cadmium zinc sulfide (Cd$_{4}$ZnS$_{5}$) in R3m by r²SCAN+rVV10 -> formation energy -0.80 eV per atom
nickel iridium germanide (NiIrGe$_{2}$) in P2$_{1}$/m by r²SCAN+rVV10 -> formation energy -0.33 eV per atom
thallium gallium arsenide (TlGa$_{26}$As$_{27}$) in F-43m by r²SCANh -> formation energy -0.46 eV per atom
lanthanum tantalum carbide (La$_{2}$Ta$_{2}$C$_{3}$) in C2/m by r2SCAN -> formation energy -0.43 eV per atom
copper tungsten oxide (CuWO$_{4}$) in Cmmm by r²SCAN+U -> formation energy -1.66 eV per atom; vs expt.: CuWO4 (P-1): formation enthalpy -1105 kJ/mol (298 K)
ThSiSeS$_{3}$ in C2 by r2SCAN -> formation energy -1.43 eV per atom
nickel copper aluminum germanide (Ni$_{12}$Cu$_{2}$Al$_{13}$Ge$_{2}$) in P4/m by r2SCAN -> formation energy -0.53 eV per atom
Li8Ti16B40H2Cl in R-3m by r2SCAN -> formation energy -0.91 eV per atom
cesium calcium chloride (Cs$_{2}$CaCl$_{4}$) in Pbam by r2SCAN -> formation energy -2.47 eV per atom
ZrPt5Al in Cmmm by r2SCAN -> formation energy -0.98 eV per atom
rubidium lutetium oxide (RbLuO$_{2}$) in P6$_{3}$/mmc by r2SCAN -> formation energy -2.95 eV per atom
indium gallium arsenide (InGaAs$_{2}$) in Pca2$_{1}$ by r²SCAN+rVV10 -> formation energy -0.39 eV per atom
lithium praseodymium aluminum oxide (Li$_{2}$PrAlO$_{4}$) in I-42m by r2SCAN -> formation energy -2.96 eV per atom
Sr$_{24}$MoSi$_{7}$O$_{8}$ in Pm by r²SCANh -> formation energy -1.37 eV per atom
LiBaZnInF$_{6}$ in F-43m by r2SCAN -> formation energy -3.01 eV per atom
Ti-Pt-Zn compound TiPt$_{2}$Zn in P4/mmm by r2SCAN -> formation energy -0.74 eV per atom
calcium hafnium zirconium oxide (Ca$_{2}$HfZrO$_{6}$) in R3 by r2SCAN -> formation energy -3.62 eV per atom
TeO$_{3}$ in Cmcm by r2SCAN -> formation energy -0.94 eV per atom; vs expt.: TeO3 (R-3c): formation enthalpy -348 kJ/mol (298 K)
Fe-Pd-Pt compound Fe$_{2}$Pd$_{5}$Pt$_{2}$ in Cm by r2SCAN -> formation energy -0.20 eV per atom
NaW$_{3}$C$_{2}$N$_{2}$ in P-3m1 by r2SCAN -> formation energy -0.18 eV per atom
strontium calcium hafnium oxide (SrCaHf$_{2}$O$_{6}$) in P4$_{2}$/nmc by r2SCAN -> formation energy -3.65 eV per atom
MnPO$_{4}$ in Cmcm by r²SCAN+U -> formation energy -2.33 eV per atom
cesium nickel rhodium germanide (CsNiRhGe$_{2}$) in I-4m2 by r2SCAN -> formation energy -0.35 eV per atom
InS in P63/mmc by r²SCAN+rVV10 -> formation energy -0.69 eV per atom; vs expt.: InS (Pnnm): formation enthalpy -33 kcal/mol (298 K)